{"formula": "CaCuF₅", "sg": "P1̄", "case": "Na dopant on a Ca site (NaCa), 1 out of 4", "xc": "DFT-PBEsol", "remark": "not the ground state; doubtful: the cells may differ in a second way, such as a distortion that only some of them made, so their differences needn't come from the stated change", "lattice constant a [Å]": 5.448, "unit-cell edge length b [Å]": 5.330, "unit-cell parameter c [Å]": 7.390, "relative change in volume per atom [%]": -4.848}
{"formula": "dilithium sulfide", "sg": "Pnma", "xc": "hybrid DFT (HSE06)", "lattice constant a [Å]": 6.261, "unit-cell edge length b [Å]": 3.786, "unit-cell parameter c [Å]": 7.199, "crystallographic density D_x [g/cc]": 1.788, "avg. NN distance r_NN [Å]": 2.414, "minimum distance between any two atoms [Å]": 2.392, "experimental value": "Li2S (Fm-3m): density 1.64 g/cm³"}
{"formula": "Ba₂AuN", "sg": "R3̄m", "case": "Ge dopant on a N site (GeN), 1 out of 13", "xc": "hybrid DFT (HSE06)", "lattice constant a [Å]": 4.129, "unit-cell parameter c [Å]": 23.86, "⟨d⟩ from the doped site to its 6 NNs [Å]": 3.194, "relative change in volume per atom [%]": 2.602}
{"formula": "CsCl-type VRu", "case": "Mn dopant on a vanadium site (Mn_V), doped with 12.5% manganese", "xc": "DFT (r2SCAN)", "remark": "doubtful: the cells may be in different spin or electronic states, so their differences needn't come from the stated change", "lattice constant a [Å]": 2.995, "⟨d⟩ from the doped site to its 8 NNs [Å]": 2.613, "relative change in volume per atom [%]": 0.910}
{"formula": "GeSi₈C", "sg": "Cm", "xc": "DFT (r2SCAN)", "lattice constant a [Å]": 19.36, "unit-cell edge length b [Å]": 3.697, "unit-cell parameter c [Å]": 5.233}
{"formula": "MoAl₄", "sg": "Cm", "case": "Sn dopant on a Mo site (SnMo) (10-fold site), 1 out of 6", "xc": "DFT (r2SCAN)", "lattice constant a [Å]": 5.300, "unit-cell edge length b [Å]": 18.04, "unit-cell parameter c [Å]": 5.062, "⟨d⟩ from the doped site to its 10 NNs [Å]": 2.898, "relative change in volume per atom [%]": 1.254}
{"formula": "BaIr₂Sn₂", "sg": "P4/nmm", "xc": "DFT (r2SCAN)", "lattice constant a [Å]": 4.589, "unit-cell parameter c [Å]": 11.05, "crystallographic density D_x [g/cc]": 10.84, "avg. NN distance r_NN [Å]": 2.850, "minimum distance between any two atoms [Å]": 2.674}
{"formula": "La₃Zn₈In₃", "sg": "C2/m", "xc": "DFT (r2SCAN)", "lattice constant a [Å]": 14.31, "unit-cell edge length b [Å]": 9.768, "unit-cell parameter c [Å]": 4.491}
{"formula": "LuPdAs", "sg": "P31m", "case": "Ni dopant on a Pd site (NiPd), 1 out of 9", "xc": "DFT (r2SCAN)", "lattice constant a [Å]": 6.939, "unit-cell parameter c [Å]": 3.908, "⟨d⟩ from the doped site to its 4 NNs [Å]": 2.513, "relative change in volume per atom [%]": -1.114}
{"formula": "CaLaCuSe₂Te", "sg": "Cmcm", "case": "Zn dopant on a Cu site (ZnCu), 1 out of 6", "xc": "DFT (r2SCAN)", "lattice constant a [Å]": 4.153, "unit-cell edge length b [Å]": 13.77, "unit-cell parameter c [Å]": 11.81, "⟨d⟩ from the doped site to its 4 NNs [Å]": 2.547, "relative change in volume per atom [%]": 0.815}
{"formula": "RuCoNi₂Si₈", "sg": "Fmmm", "xc": "DFT (r2SCAN)", "lattice constant a [Å]": 7.662, "unit-cell edge length b [Å]": 7.675, "unit-cell parameter c [Å]": 10.84}
{"formula": "MgCd3Hg4Te8", "sg": "Pmm2", "xc": "DFT (r2SCAN)", "lattice constant a [Å]": 4.645, "unit-cell edge length b [Å]": 4.645, "unit-cell parameter c [Å]": 26.09}
{"formula": "ε-tantalum(III) nitride", "sg": "P6̄2m", "case": "Pd dopant on a Ta site (PdTa) (3-fold site), 1 out of 18", "xc": "DFT (r2SCAN)", "lattice constant a [Å]": 5.210, "unit-cell parameter c [Å]": 2.905, "⟨d⟩ from the doped site to its 3 NNs [Å]": 2.165, "relative change in volume per atom [%]": 0.219}
{"formula": "In₃Al₂P₃Sb₂", "sg": "Cm", "xc": "DFT (r2SCAN)", "lattice constant a [Å]": 14.02, "unit-cell edge length b [Å]": 4.232, "unit-cell parameter c [Å]": 10.34}
{"formula": "LaAl₂Si₂", "sg": "Fmmm", "xc": "DFT-PBEsol", "lattice constant a [Å]": 5.799, "unit-cell edge length b [Å]": 5.825, "unit-cell parameter c [Å]": 11.14, "crystallographic density D_x [g/cc]": 4.396, "avg. NN distance r_NN [Å]": 2.665, "mean separation ⟨d⟩ between silicon and its 5 closest neighbors [Å]": 2.551}
{"formula": "VHf2NbC4", "sg": "P-1", "xc": "DFT (r2SCAN)", "lattice constant a [Å]": 3.173, "unit-cell edge length b [Å]": 5.482, "unit-cell parameter c [Å]": 5.493}
{"formula": "CsMnTe₂", "sg": "P1̄", "case": "Mg dopant on a Mn site (MgMn), 1 out of 8", "xc": "DFT (r2SCAN)", "lattice constant a [Å]": 3.963, "unit-cell edge length b [Å]": 7.345, "unit-cell parameter c [Å]": 10.72, "⟨d⟩ from the doped site to its 5 NNs [Å]": 2.883, "relative change in volume per atom [%]": 0.495}
{"formula": "α-aluminum(III) oxide", "case": "Fe dopant on an Al site (FeAl), 1 out of 16", "xc": "hybrid DFT (HSE06)", "lattice constant a [Å]": 4.775, "unit-cell parameter c [Å]": 13.03, "⟨d⟩ from the doped site to its 6 NNs [Å]": 1.998, "relative change in volume per atom [%]": 1.255}
{"formula": "Ge9C", "sg": "Cm", "xc": "DFT (r2SCAN)", "lattice constant a [Å]": 6.672, "unit-cell edge length b [Å]": 19.36, "unit-cell parameter c [Å]": 3.860}
{"formula": "NbMo₂Ir", "sg": "Ama2", "xc": "DFT (r2SCAN)", "lattice constant a [Å]": 5.020, "unit-cell edge length b [Å]": 7.139, "unit-cell parameter c [Å]": 7.089, "crystallographic density D_x [g/cc]": 12.47, "avg. NN distance r_NN [Å]": 2.579, "mean separation ⟨d⟩ between iridium and its 12 closest neighbors [Å]": 2.811}
{"formula": "FeCo₃Pt₄", "sg": "I4/mmm", "case": "Ir dopant on a Co site (IrCo) (next to 4 Co and 8 Pt), 1 out of 12", "xc": "DFT-PBEsol", "lattice constant a [Å]": 5.335, "unit-cell parameter c [Å]": 7.414, "⟨d⟩ from the doped site to its 12 NNs [Å]": 2.676, "relative change in volume per atom [%]": 0.765}
{"formula": "NiAs-type AlAs", "sg": "P63/mmc", "case": "Cl substituting for As, 1 in 18", "xc": "DFT (r2SCAN)", "lattice constant a [Å]": 3.745, "unit-cell parameter c [Å]": 6.019, "⟨d⟩ from the doped site to its 6 NNs [Å]": 2.858, "relative change in volume per atom [%]": 1.071}
{"formula": "La₃SnSb₂", "sg": "Immm", "xc": "DFT (r2SCAN)", "lattice constant a [Å]": 4.569, "unit-cell edge length b [Å]": 6.556, "unit-cell parameter c [Å]": 14.18}
{"formula": "CdZnTe₂", "sg": "P3m1", "case": "I dopant on a Te site (ITe) (next to 1 Cd and 3 Zn), 1 out of 18", "xc": "DFT (r2SCAN)", "lattice constant a [Å]": 4.513, "unit-cell parameter c [Å]": 7.359, "⟨d⟩ from the doped site to its 4 NNs [Å]": 3.008, "relative change in volume per atom [%]": 1.894}